First-principles data

Calculations on a Cl atom (in BCl2; bonded to B) of reacted BCl3 (split into BCl2 (on O and Zn) and Cl (on Zn)) on clean (10-10) surface of wurtzite ZnO (coverage 0.75 per nm²) with HSE06 ΔSCF on r²SCAN+rVV10 geometries (remark: not checked against measurements; other products may be lower) yield a Cl 2p3/2 core-electron binding energy shift (ΔCEBE) relative to Cl bound to B in an isolated BCl3 molecule of -1.20 eV.